formula & symmetry & method & resistivity–mean free path product along the worst axis [×10⁻¹⁶ Ω m²] \\
\hline
Ca$_{8}$NiAg$_{2}$ & C2/m & r2SCAN & 28.1 \\
BaPd$_{5}$Ge$_{3}$ & Cmcm & r2SCAN & 28.6 \\
Sr$_{3}$Au$_{3}$Ga$_{8}$ & C2/m & r2SCAN & 31.8 \\
Ba$_{2}$SrPt$_{2}$ & C2/m & r2SCAN & 44.1 \\